DFT results

SCAN gives Zr3Fe4Sb2 in P-62m (+4.5% uniaxial strain along [11-20]) (remark: doubtful: the average over energy may be far from the value at the Fermi level itself, and can even change the other way) a D(E) averaged from about 0.2 eV below to about 0.2 eV above E_F of 0.757 states/eV per atom.

PBEsol gives Sr3ReH7 in P63/mmc, no. 194 a calculated minimum direct band gap of 0.906 eV.

BLYP predicts that Zr2VRu3Si3 in Amm2 (+2% biaxial strain in the (001) plane) has a magnetization M of 0.13 μ_B/atom.

HSE03 predicts that ReSeTe in P-3m1, no. 164 has a calculated E_gap of 0.00 eV.

HSE06 predicts that a 2D slab of CrOBr (on the lattice of CrOCl) has a magnetization M of 1.00 μ_B/atom.

LDA gives K6ZnS4 in P63mc, no. 186 a calculated E_gap of 1.80 eV.

PBEsol predicts that TiBiCo2O6 in R3, no. 146 has a magnetization M of 0.30 μ_B/atom.

PBEsol predicts that La2HgPbSi2 in Imm2, no. 44 has a ΔE_f of -0.47 eV per atom.

LDA gives GaPSe3 in R-3, no. 148 a lowest zone-centre optic mode frequency (negative when imaginary) of -47.47 cm^-1.

PBEsol gives MgZnAl4O8 in F-43m, no. 216 a lattice constant a of 8.102 Å, a volumetric mass density of 4.067 g/cc and a ⟨d_NN⟩ of 1.923 Å.

MACE-MPA-0+D3(BJ) (machine-learned potential) predicts that Ga2Al3N2As3 in Cm, no. 8 (remark: doubtful: it relaxed to a cell whose proportions differ from the given one's by over 8%) has a ΔE_f of -0.50 eV per atom.

MACE-MPA-0 (machine-learned potential) gives Hf2VRh in Cmmm a mean atomic volume of 17.6 A^3/atom.